First-principles data

crystal & space group & method & remark & ΔE relative to P1 [meV/atom] \\
\hline
AlSe₂ & P6₃/mmc, hexagonal & r2SCAN+rVV10 & doubtful: it includes the strain energy of another functional's geometry & 231.5 \\